Q: What does SCAN+rVV10 give for Cd substituting for In (site 6 of 6) in In6P2AsSb3 (space group Pmm2) (1 in 12) (remark: doubtful: it includes the strain energy of another functional's geometry)?
A: The ΔE_sub is 0.6 eV.